DFT results

Calculations on Ti5Co3 [P4/mmm, tetragonal] (under an applied pressure of 9 GPa) with r²SCAN yield a magnetic moment of 0.23 μB per atom.
With DFT-LDA, we obtain for AgHoO2 [R-3m, rhombohedral] (in the unit cell of NaHoO2) a magnetic moment of 1.00 μB per atom.